First-principles data

Within r2SCAN+rVV10 shifted to the HSE06 gap, SbSe$_{6}$IF$_{6}$ (No. 13) is found to have a refractive index at 589 nm for light polarized at 44° to a of 2.32, an index of refraction along b at a wavelength of 589 nm of 2.55 and a refractive index (589 nm, 15° from c) of 3.15.